Simulation summary

Task: estimate the r2SCAN meta-GGA result for a Zn atom (bonded to 4 O; 3.28 Å from the defect) at an O vacancy (charge 0; the missing O was bonded to 2 In and 2 Zn; nearest metals Zn at 1.7 Å, In at 2.2 Å, In at 2.6 Å, Zn at 3.0 Å and Ga at 3.1 Å) in amorphous In-Ga-Zn-O (In:Ga:Zn = 1:1:2) (remark: not checked against measurements; a learned potential made the glass; with the core hole its sign may differ).
Answer: initial-state Zn 1s binding-energy shift (relative to its element's mean in the defect-free film) 0.46 eV and initial-state Zn 1s binding-energy shift (relative to the same atom without the defect) 0.41 eV

Task: estimate the r2SCAN meta-GGA result for a Zn atom (bonded to 4 O; 3.45 Å from the defect) at interstitial H (charge -1; as H on metal; nearest metals Ga at 1.7 Å, Zn at 1.7 Å, Zn at 3.4 Å, In at 3.6 Å and Zn at 3.6 Å) in underdense amorphous InGaZnO4 of density 4.75 g/cm³ (remark: not checked against measurements; a learned potential made the glass; usually not the lowest form at this charge; without the cell's charged background, about 0.2 eV higher per unit of positive charge; with the core hole its sign may differ).
Answer: initial-state Zn 1s binding-energy shift (relative to its element's mean in the defect-free film) -0.47 eV and initial-state Zn 1s binding-energy shift (relative to the same atom without the defect) -0.23 eV

Q: What does r2SCAN meta-GGA give for a Zn atom (bonded to 4 O; 2.94 Å from the defect) at an O vacancy holding two H (charge +2; as one H on metal and a hydroxyl; the missing O was bonded to 1 Ga and 3 Zn; nearest metals Ga at 1.8 Å, Zn at 2.1 Å, Zn at 2.3 Å, Zn at 2.8 Å and Zn at 3.3 Å) in amorphous In-Ga-Zn-O (In:Ga:Zn = 1:3:6) (remark: not checked against measurements; a learned potential made the glass; the structure isn't a minimum in HSE06; without the cell's charged background, about 0.2 eV higher per unit of positive charge; with the core hole its sign may differ)?
A: The initial-state Zn 1s binding-energy shift (relative to its element's mean in the defect-free film) is 0.35 eV and the initial-state Zn 1s binding-energy shift (relative to the same atom without the defect) is 0.32 eV.

Task: estimate the r2SCAN meta-GGA result for a Zn atom (bonded to 4 O; 2.35 Å from the defect) at interstitial H (charge -1; as a hydroxyl; nearest metals Zn at 2.4 Å, In at 2.5 Å, Zn at 2.6 Å, In at 2.6 Å and Zn at 2.8 Å) in amorphous indium zinc oxide with an atomic In:Zn ratio of 1:3 (remark: not checked against measurements; a learned potential made the glass; metals trap two of the electrons, and in HSE06 such forms are almost never as stable as charge +1; includes a lasting rearrangement of the glass; without the cell's charged background, about 0.2 eV higher per unit of positive charge; with the core hole its sign may differ).
Answer: initial-state Zn 1s binding-energy shift (relative to its element's mean in the defect-free film) -0.27 eV and initial-state Zn 1s binding-energy shift (relative to the same atom without the defect) 0.16 eV

Q: What does r2SCAN meta-GGA give for a Zn atom (bonded to 4 O; 2.36 Å from the defect) at interstitial H (charge -1; as a hydroxyl; nearest metals Zn at 2.4 Å, Zn at 2.4 Å, Zn at 2.5 Å, In at 2.7 Å and In at 3.0 Å) in amorphous In-Zn oxide (In:Zn = 1:1) (remark: not checked against measurements; a learned potential made the glass; it may ionize in a larger cell; metals trap two of the electrons, and in HSE06 such forms are almost never as stable as charge +1; without the cell's charged background, about 0.2 eV higher per unit of positive charge; with the core hole its sign may differ)?
A: The initial-state Zn 1s binding-energy shift (relative to its element's mean in the defect-free film) is -0.22 eV and the initial-state Zn 1s binding-energy shift (relative to the same atom without the defect) is -0.05 eV.

Q: What does r2SCAN meta-GGA give for a Zn atom (neighbours O at 2.00, 2.01, 2.07, 2.11 and 2.16 Å; nearest metal In at 2.81 Å) in amorphous In-Ga-Zn-O (In:Ga:Zn = 4:1:1) (defect-free, quenched sample 3) (remark: not checked against measurements; a learned potential made the glass)?
A: The initial-state Zn 1s binding-energy shift (relative to its element's mean in the defect-free film) is 0.07 eV.

Q: What does r2SCAN meta-GGA give for a Zn atom (bonded to 4 O; 3.92 Å from the defect) at interstitial H (charge -1; as H on metal; nearest metals In at 1.9 Å, In at 2.0 Å, Zn at 3.1 Å, Zn at 3.2 Å and In at 3.3 Å) in amorphous In-Ga-Zn-O (In:Ga:Zn = 2:1:2) (remark: not checked against measurements; a learned potential made the glass; the structure isn't a minimum in HSE06; usually not the lowest form at this charge; without the cell's charged background, about 0.2 eV higher per unit of positive charge; with the core hole its sign may differ)?
A: The initial-state Zn 1s binding-energy shift (relative to its element's mean in the defect-free film) is 0.12 eV and the initial-state Zn 1s binding-energy shift (relative to the same atom without the defect) is 0.11 eV.

Q: What does r2SCAN meta-GGA give for a Zn atom (bonded to 5 O; 3.34 Å from the defect) at interstitial H (charge -1; as a hydroxyl; nearest metals Ga at 2.5 Å, Ga at 2.6 Å, Ga at 2.9 Å, Ga at 3.0 Å and Zn at 3.2 Å) in amorphous In-Ga-Zn oxide (In:Ga:Zn = 1:2:1) (remark: not checked against measurements; a learned potential made the glass; metals trap two of the electrons, and in HSE06 such forms are almost never as stable as charge +1; without the cell's charged background, about 0.2 eV higher per unit of positive charge; with the core hole its sign may differ)?
A: The initial-state Zn 1s binding-energy shift (relative to its element's mean in the defect-free film) is -0.06 eV and the initial-state Zn 1s binding-energy shift (relative to the same atom without the defect) is 0.06 eV.

Q: What does r2SCAN meta-GGA give for a Zn atom (bonded to 4 O; 3.82 Å from the defect) at interstitial H (charge -1; as a hydroxyl; nearest metals Zn at 2.2 Å, In at 2.5 Å, In at 2.6 Å, Ga at 2.7 Å and Zn at 2.7 Å) in amorphous In-Ga-Zn-O (In:Ga:Zn = 2:2:1) (remark: not checked against measurements; a learned potential made the glass; metals trap two of the electrons, and in HSE06 such forms are almost never as stable as charge +1; includes a lasting rearrangement of the glass; without the cell's charged background, about 0.2 eV higher per unit of positive charge; with the core hole its sign may differ)?
A: The initial-state Zn 1s binding-energy shift (relative to its element's mean in the defect-free film) is -0.12 eV and the initial-state Zn 1s binding-energy shift (relative to the same atom without the defect) is -0.09 eV.

Task: estimate the r2SCAN meta-GGA result for a Zn atom (neighbours O at 1.84, 1.89 and 1.96 Å; nearest metal Ga at 3.03 Å) in amorphous In-Ga-Zn oxide (In:Ga:Zn = 2:1:1) (defect-free, quenched sample 6) (remark: not checked against measurements; a learned potential made the glass).
Answer: initial-state Zn 1s binding-energy shift (relative to its element's mean in the defect-free film) 0.46 eV

Task: estimate the r2SCAN meta-GGA result for a Zn atom (bonded to 4 O; 3.11 Å from the defect) at an O vacancy (charge +2; the missing O was bonded to 1 In, 2 Ga and 1 Zn; nearest metals In at 2.2 Å, Ga at 2.2 Å, Ga at 2.4 Å, Zn at 3.1 Å and Ga at 3.2 Å) in amorphous In-Ga-Zn-O (In:Ga:Zn = 4:2:3) (remark: not checked against measurements; a learned potential made the glass; the structure isn't a minimum in HSE06; without the cell's charged background, about 0.2 eV higher per unit of positive charge; with the core hole its sign may differ).
Answer: initial-state Zn 1s binding-energy shift (relative to its element's mean in the defect-free film) -0.31 eV and initial-state Zn 1s binding-energy shift (relative to the same atom without the defect) -0.27 eV

Q: What does r2SCAN meta-GGA give for a Zn atom (with a share of the trapped electrons; neighbours O at 1.93, 2.08 and 2.13 Å; nearest metal Zn at 2.46 Å; 1.64 Å from the defect) at an O vacancy holding one H (charge -1; as H on metal; the missing O was bonded to 1 In and 3 Zn; nearest metals Zn at 1.6 Å, Zn at 1.8 Å, In at 2.0 Å, Zn at 2.2 Å and Zn at 3.1 Å) in amorphous In-Ga-Zn-O (In:Ga:Zn = 5:1:6) (remark: not checked against measurements; a learned potential made the glass; it may ionize in a larger cell; metals trap two of the electrons, and in HSE06 such forms are almost never as stable as charge +1; without the cell's charged background, about 0.2 eV higher per unit of positive charge; with the core hole its sign may differ)?
A: The initial-state Zn 1s binding-energy shift (relative to its element's mean in the defect-free film) is 0.67 eV and the initial-state Zn 1s binding-energy shift (relative to the same atom without the defect) is 0.54 eV.

Task: estimate the r2SCAN meta-GGA result for a Zn atom (bonded to 5 O; 3.46 Å from the defect) at an O vacancy holding two H (charge +2; as one H on metal and a hydroxyl; the missing O was bonded to 2 In and 1 Ga; nearest metals In at 2.1 Å, In at 2.4 Å, Ga at 2.4 Å, Ga at 3.2 Å and Zn at 3.5 Å) in amorphous In-Ga-Zn-O (In:Ga:Zn = 3:1:2) (remark: not checked against measurements; a learned potential made the glass; without the cell's charged background, about 0.2 eV higher per unit of positive charge; with the core hole its sign may differ).
Answer: initial-state Zn 1s binding-energy shift (relative to its element's mean in the defect-free film) -0.02 eV and initial-state Zn 1s binding-energy shift (relative to the same atom without the defect) 0.09 eV

Task: estimate the r2SCAN meta-GGA result for a Zn atom (bonded to 4 O; 2.87 Å from the defect) at interstitial H (charge -1; as H on metal; nearest metals Zn at 1.6 Å, Zn at 1.7 Å, Zn at 2.9 Å, Ga at 3.2 Å and In at 3.5 Å) in amorphous In-Ga-Zn-O (In:Ga:Zn = 1:1:4) (remark: not checked against measurements; a learned potential made the glass; usually not the lowest form at this charge; includes a lasting rearrangement of the glass; without the cell's charged background, about 0.2 eV higher per unit of positive charge; with the core hole its sign may differ).
Answer: initial-state Zn 1s binding-energy shift (relative to its element's mean in the defect-free film) 0.59 eV and initial-state Zn 1s binding-energy shift (relative to the same atom without the defect) -0.08 eV

Q: What does r2SCAN meta-GGA give for a Zn atom (bonded to 5 O; 2.77 Å from the defect) at interstitial H (charge -1; as H on metal; nearest metals Zn at 1.7 Å, Zn at 1.9 Å, In at 2.5 Å, Zn at 2.6 Å and Zn at 2.7 Å) in amorphous In-Zn oxide (In:Zn = 1:5) (remark: not checked against measurements; a learned potential made the glass; usually not the lowest form at this charge; without the cell's charged background, about 0.2 eV higher per unit of positive charge; with the core hole its sign may differ)?
A: The initial-state Zn 1s binding-energy shift (relative to its element's mean in the defect-free film) is 0.00 eV and the initial-state Zn 1s binding-energy shift (relative to the same atom without the defect) is -0.08 eV.

Q: What does r2SCAN meta-GGA give for a Zn atom (bonded to 4 O; 2.44 Å from the defect) at interstitial H (charge +1; as a hydroxyl; nearest metals Zn at 2.4 Å, Zn at 2.5 Å, Zn at 2.5 Å, Zn at 2.6 Å and Zn at 2.6 Å) in amorphous gallium zinc oxide with an atomic Ga:Zn ratio of 1:5 (remark: not checked against measurements; a learned potential made the glass; without the cell's charged background, about 0.2 eV higher per unit of positive charge; with the core hole its sign may differ)?
A: The initial-state Zn 1s binding-energy shift (relative to its element's mean in the defect-free film) is 0.12 eV and the initial-state Zn 1s binding-energy shift (relative to the same atom without the defect) is 0.26 eV.